DFT results

Formula & Space group & Case & Method & Remark & Result \\
\hline
additional lithium atom in an amorphous SiOCN matrix containing 11% hydrogen & - & charge 0, mean over cells' lowest sites & DFT (r2SCAN) & the glass is a bond-switching model; charge or spin leaves the guest in some cells & Bader charge of Li 0.91 e; net spin moment 1 μ_B \\
Li atom dissolved interstitially in amorphous GeO2 & - & charge +1, mean over cells & DFT (r2SCAN) & a learned potential made the glass & Bader net charge qB of Li at the initial site of the migration path 0.93 e; net magnetic moment (spin) before the hop 0 μ_B; d_min(Li–X), X = any atom, migration initial state 1.98 Å; network deformation energy of the glass in the initial configuration of the diffusion hop 0.47 eV \\
Li atom dissolved interstitially in amorphous Si4O5N2 & - & charge 0, mean over cells & DFT (r2SCAN) & a learned potential made the glass; charge or spin leaves the guest in some cells & QTAIM charge of Li at the transition state of migration 0.93 e; total spin moment at the transition state (TS) of the hop 1 μ_B; shortest interatomic distance to Li at the migration transition state 1.97 Å; saddle-point strain energy of the amorphous network during migration 3.29 eV \\
Li atom dissolved interstitially in amorphous Al3O3N & - & charge +1, mean over cells' lowest sites & DFT (r2SCAN) & a learned potential made the glass & Bader charge of Li 0.90 e; net spin moment 0 μ_B \\
AlAs & F-43m & interstitial Li at the intrinsic stacking fault on (111), charge +1 & DFT (r2SCAN) & - & Bader charge of Li at the lowest-energy site in the fault 0.88 e; d_min(Li–X) at the minimum-energy site in the fault, X = any neighbouring atom 2.592 Å; Bader charge of Li far from the fault 0.86 e; Li nearest-neighbour distance far from the fault plane 2.482 Å \\
interstitial Li in densified vitreous SiO2 & - & charge 0, mean over cells' lowest sites & DFT (r2SCAN) & the glass is a bond-switching model; charge or spin leaves the guest in some cells & Bader charge of Li 0.91 e; net spin moment 1 μ_B \\
Cu & Fm-3m & Li on Cu's site at the coherent twin boundary on (111) & DFT (r2SCAN) & - & net atomic charge of Li from Bader analysis, site nearest the fault plane 0.84 e; d_min(Li–X) at the site nearest the fault plane, X = any neighboring atom 2.541 Å; Bader charge of Li far from the fault 0.84 e; Li nearest-neighbour distance far from the fault plane 2.538 Å; relaxation volume far from the fault 0.4 Å^3 \\
Mo & Im-3m & Li on Mo's site at the coherent twin boundary on (112) & DFT (r2SCAN) & - & net atomic charge of Li from Bader analysis, site nearest the fault plane 0.83 e; d_min(Li–X) at the site nearest the fault plane, X = any neighboring atom 2.734 Å; Bader charge of Li far from the fault 0.83 e; Li nearest-neighbour distance far from the fault plane 2.739 Å; relaxation volume far from the fault -2.7 Å^3 \\
an extra Li atom in amorphous Zn2SiO4 & - & charge +1, mean over cells & DFT (r2SCAN) & a learned potential made the glass & QTAIM charge of Li at the transition state of migration 0.91 e; total spin moment at the transition state (TS) of the hop 0 μ_B; shortest interatomic distance to Li at the migration transition state 1.90 Å; saddle-point strain energy of the amorphous network during migration 1.50 eV \\
one Li atom on free-standing monolayer h-BN with a four-atom hole (one N and its three neighbours) whose 6 rim atoms each carry one H & - & where it lands & r²SCAN+rVV10 & - & Bader charge of Li 0.21 e; Li magnetic moment (Hirshfeld) 0.68 μ_B; net spin moment 1 μ_B; shortest Li–N distance d_min 2.17 Å \\
Li atom dissolved interstitially in amorphous Si2N2O & - & charge 0, mean over cells & DFT (r2SCAN) & a learned potential made the glass; charge or spin leaves the guest in some cells & QTAIM charge of Li at the transition state of migration 0.90 e; total spin moment at the transition state (TS) of the hop 1 μ_B; shortest interatomic distance to Li at the migration transition state 1.79 Å; saddle-point strain energy of the amorphous network during migration 2.54 eV \\
hexagonal Si2Ta & P6_222 & Li replacing Ta & DFT (r2SCAN) & - & Bader charge on Li 0.85 e; μ(Li) 0.0 μ_B; trace of the relaxation volume tensor -0.8 Å^3; closest Li-Si contact 2.55 Å; closest Li-Ta contact 3.25 Å \\
one lithium atom on an unsupported, defect-free monolayer of 1T-PtS2 & - & where it lands & r²SCAN+rVV10 & - & Bader charge of Li 0.91 e; shortest Li–S distance d_min 2.47 Å \\
interstitial Li in a-C:H (36 at.% H) & - & charge 0, mean over cells & DFT (r2SCAN) & the glass is a bond-switching model; charge or spin leaves the guest in some cells & Bader net charge qB of Li at the initial site of the migration path 0.88 e; net magnetic moment (spin) before the hop 1 μ_B; d_min(Li–X), X = any atom, migration initial state 2.06 Å; network deformation energy of the glass in the initial configuration of the diffusion hop 0.46 eV \\
cubic SeZn & F-43m & Li in an interstitial site at the coherent twin boundary with (111) twin plane, a rotation twin, charge +1 & DFT (r2SCAN) & - & Bader charge of Li at the lowest-energy site in the fault 0.87 e; d_min(Li–X) at the minimum-energy site in the fault, X = any neighbouring atom 2.471 Å; Bader charge of Li far from the fault 0.87 e; Li nearest-neighbour distance far from the fault plane 2.472 Å \\
one Li adatom on free-standing monolayer 1H-MoS2 with three vacant S columns around one ring & - & where it lands & r²SCAN+rVV10 & - & Bader charge of Li 0.91 e; Li magnetic moment (Hirshfeld) 0.00 μ_B; net spin moment 1 μ_B; shortest Li–S distance d_min 2.52 Å; shortest Li–Mo distance d_min 2.90 Å \\
Li adatom on free-standing 1L 1H-WS2 with one top-face S atom exchanged for O & - & where it lands from below & r²SCAN+rVV10 & - & Bader charge of Li 0.91 e; shortest Li–S distance d_min 2.38 Å; shortest Li–W distance d_min 3.04 Å \\
cubic Ge & Fd-3m & lithium interstitial at an intrinsic-type stacking fault with (111) fault plane, charge +1 & r²SCAN (VASP) & - & Bader charge of Li at the lowest-energy site in the fault 0.9 e; distance from Li to its nearest Ge neighbour at the most energetically favourable site in the fault 2.673 Å; Bader charge of Li far from the fault 0.9 e; smallest lithium–germanium separation well away from the fault 2.542 Å \\
tetragonal N2TaTi & I4_1/amd & diffusion of interstitial Li, an ordered alloy & DFT (r2SCAN) & - & Bader charge on Li at the saddle point 0.80 e; local magnetic moment on Li in the transition state 0.0 μ_B; relaxation volume at the saddle point 11.7 Å^3; minimum Li-N distance at the transition state 1.72 Å; minimum Li-Ti distance at the transition state 1.91 Å; minimum Li-Ta distance at the transition state 2.19 Å \\
OZn & - & Li replacing Zn paired with an O vacancy, charge -1, atom: Li with 3 O at 1.90 to 1.91 Å, part of the defect & DFT (r2SCAN) & the vacancy's electrons may be shared out unevenly & Li Bader charge q (ground state) 0.85 e \\
Li atom dissolved interstitially in amorphous SnO2 & - & charge +1, mean over cells & DFT (r2SCAN) & a learned potential made the glass & QTAIM charge of Li at the transition state of migration 0.88 e; total spin moment at the transition state (TS) of the hop 0 μ_B; shortest interatomic distance to Li at the migration transition state 1.73 Å; saddle-point strain energy of the amorphous network during migration 1.02 eV \\
CuAl2 & I4/mcm & Li on Cu's site & DFT (r2SCAN) & - & Bader charge on Li 0.80 e; μ(Li) 0.0 μ_B; trace of the relaxation volume tensor 1.7 Å^3; closest Li-Cu contact 2.36 Å; closest Li-Al contact 2.59 Å \\
HfN & Fm-3m & Li migration by the vacancy mechanism, on Hf's site, paired with a vacancy of Hf & DFT (r2SCAN) & - & Bader charge on Li at the saddle point 0.87 e; local magnetic moment on Li in the transition state 0.0 μ_B; relaxation volume at the saddle point -0.3 Å^3; minimum Li-N distance at the transition state 2.00 Å \\
cubic CoSi2 & Fm-3m & diffusion of interstitial Li & DFT (r2SCAN) & - & Bader charge on Li in the most stable configuration 0.83 e; m_Li, lowest-energy state 0.0 μ_B; ΔV_rel (ground state) 4.7 Å^3; d_min(Li-Si) in the lowest-energy configuration 2.39 Å; d_min(Li-Co) in the lowest-energy configuration 2.63 Å \\